Simulation summary

PBE predicts that RbAgCl2 (P-3m1, no. 164) has a mean electron effective mass of 0.38 m_e.

PBE+D3(BJ) predicts that gallium(II) sulfide (P63mc, no. 186) (on the lattice of GaSe) has a mean electron effective mass of 0.18 m_e.

r2SCAN+rVV10 gives CsLiH4SO5 (Cm, no. 8) (-3% biaxial strain in the (001) plane) a mean electron effective mass of 1.10 m_e.

PBEsol gives NaTaO3 (R-3) a mean electron effective mass of 1.91 m_e.

PBEsol predicts that silver aluminate (P63/mmc, no. 194) (+1% biaxial strain in the (0001) plane) has a mean electron effective mass of 0.50 m_e.

revPBE+D3(BJ) gives Zn5S3SeTe (C222) a mean electron effective mass of 0.15 m_e.

LDA predicts that Ba2TiSnO6 (P4/mmm, no. 123) has a mean electron effective mass of 0.29 m_e.

PBE predicts that MgTiTa2O8 (P2, no. 3) (remark: doubtful) has a mean electron effective mass of 2.59 m_e.